crystal; symmetry; system; method; result; experimental value
Al5N3PBi; R3m; -; DFT-HSE06; density of states within about 0.2 eV of the Fermi energy 0.115 states/eV per atom; -
Ni7GaAs2; I4/mmm, tetragonal; +2% biaxial strain in the (001) plane; DFT-r2SCAN; "density of states within about 0.2 eV of the Fermi energy 0.533 states/eV per atom; strain-induced change in total energy 4.418 meV per atom; half-trace of the in-plane stress tensor (compression negative) 2.428 GPa"; -
Ge5Si4C; Imm2, orthorhombic; +1% biaxial strain in the (001) plane, other dimensions held; DFT-PBEsol; "density of states within about 0.2 eV of the Fermi energy 0.129 states/eV per atom; strain-induced change in total energy 2.365 meV per atom; half-trace of the in-plane stress tensor (compression negative) 2.009 GPa"; -
alpha-MoB2; -; +3% biaxial strain in the (11-20) plane; optB88-vdW; "density of states within about 0.2 eV of the Fermi energy 0.580 states/eV per atom; average electron speed at the Fermi level 5.660 10⁵ m/s; strain-induced change in total energy 28.76 meV per atom; half-trace of the in-plane stress tensor (compression negative) 16.28 GPa"; -
L12 Fe3Ga; Pm-3m; -1.5% uniaxial strain along [111]; DFT-HSE06; "density of states within about 0.2 eV of the Fermi energy 0.359 states/eV per atom; spin polarisation near the Fermi level -32.34 %; highest spin magnetic moment among all atomic sites 2.818 μ_B"; unstrained Fe3Ga (Fm-3m): ordered moment 1.5 μB (for Fe, 298 K, site A)
Co2Ag2Cu3; I4mm; -; DFT-HSE06; "density of states within about 0.2 eV of the Fermi energy 0.310 states/eV per atom; spin polarisation near the Fermi level -27.64 %; highest spin magnetic moment among all atomic sites 2.363 μ_B"; -
PtNi3SiGe; P-6m2; -; DFT-PBEsol; density of states within about 0.2 eV of the Fermi energy 0.588 states/eV per atom; -
CaWF6; Fm-3m, cubic; -; DFT (LDA); density of states within about 0.2 eV of the Fermi energy 1.755 states/eV per atom; -
La2PtCuAl4; Amm2, orthorhombic; -; DFT-r2SCAN; "density of states within about 0.2 eV of the Fermi energy 0.355 states/eV per atom; VRH shear modulus G 44.51 GPa; polycrystalline Young's modulus (Hill) 113.2 GPa; Poisson's ratio (Hill) 0.272; speed of sound (longitudinal, polycrystalline) 4.720 km/s; isotropic aggregate VS 2.642 km/s"; -
AgInSe2; R-3m; -; DFT (LDA); "density of states within about 0.2 eV of the Fermi energy 0.352 states/eV per atom; average electron speed at the Fermi level 4.141 10⁵ m/s"; -
La4IrSeS2; P2/m; -2.4% uniaxial strain along [001]; DFT-r2SCAN; "density of states within about 0.2 eV of the Fermi energy 0.756 states/eV per atom; strain-induced change in total energy 3.988 meV per atom; uniaxial tensile stress (negative in compression) -1.821 GPa"; -
Mo3Rh4Ni; Cmm2; -; OFR2; density of states within about 0.2 eV of the Fermi energy 0.998 states/eV per atom; -